Task: estimate the ωB97M-V//r2SCAN+rVV10 result for the etch step (*Si)3SiF + H2O(g) + H2O(g) → (*Si)3Si(OH) + HF(g) + H2O(g) (H2O replacing F, with a second H2O as the proton's relay) on (111) surface of silicon with one F atop every top-layer Si atom (1.15 nm² surface cell) (remark: r2SCAN+rVV10 missed its lab check on barriers).
Answer: E_a from the adsorbed state 0.32 eV, energy of the transition state relative to the isolated reactants -0.41 eV, E_TS − E_products(ads) 0.20 eV and overall activation energy with desorption included, taken as the largest climb from any state to a later one 0.99 eV